| Crystal | Case | Method | Remark | Result |
|---|---|---|---|---|
| tungsten at the coincidence interface joining Ru(0001) to β-Si3N4(0001) | 1.58 nm² of interface per solute atom, surface cell ratio 25:3, relative rotation 30°, residual Si3N4 strain 2.6% / 2.6% | r²SCAN | not checked against measurements; an idealized interface, with no sites tried inside the Si3N4; the fracture surfaces are metastable; includes a transfer of charge that parted faces wouldn't have | surface segregation energy E_seg^surf relative to substitution in bulk Ru, solute on the Si3N4 fracture surface (negative if bound) 1.94 eV |
| Mg at the (20-21)[1-210] symmetric tilt grain boundary in hcp Ru | one solute atom per 0.72 nm² | r²SCAN | not checked against measurements; the host has moments that may be an artifact | E_seg^FS (substitutional site in bulk Ru → as-cleaved surface site, negative = bound) -1.94 eV |
| Ni at the coincidence interface of Ru(0001) with Si-terminated 3C-SiC(111) | one solute atom per 0.76 nm², matched at 4:3 surface cells, rotated by 30°, SiC strained by 1.4% and 1.4% | r²SCAN | not checked against measurements; an idealized interface, with no sites tried inside the SiC | surface segregation energy, substitutional solute in bulk Ru to the Ru fracture surface, negative if bound -0.44 eV |